Computed values

Compound	Symmetry	Theory	Remark	E<sub>mix</sub> (ref. Y<sub>3</sub>AlO and Lu<sub>3</sub>AlO, both Pm-3m) [meV atom⁻¹]
Y<sub>3</sub>Lu<sub>3</sub>Al<sub>2</sub>O<sub>2</sub>	Fmmm, orthorhombic	DFT (PBEsol)	doubtful: the cell and its end members may not have kept one structure	0.564
Y<sub>2</sub>LuAlO	P4/mmm, tetragonal	DFT (PBEsol)	doubtful: the cell and its end members may not have kept one structure	0.176